Calculations on a neutral S vacancy defect (site 2 of 5) in TaW$_3$S$_5$Se$_3$ (Pm, no. 6) (24-atom supercell) with r²SCAN+D3(BJ) yield a density of states within about 0.4 eV of the Fermi level of 0.263 states/eV per atom.
Calculations on Ba$_2$RhPdGa (P4/nmm, no. 129) with DFT-PBEsol yield a density of states within about 0.4 eV of the Fermi level of 0.446 states/eV per atom.
With DFT (LDA), we obtain for a neutral Ga antisite on the Ag site in Sc$_2$AgGa (Fm-3m, no. 225) (32-atom supercell) a density of states within about 0.4 eV of the Fermi level of 0.831 states/eV per atom.
Calculations on ordered Hf$_{0.4}$Zr$_{0.6}$Se$_{1.4}$Te$_{0.6}$ (Cm, no. 8) with v2-sregTM yield a density of states within about 0.4 eV of the Fermi level of 0.188 states/eV per atom.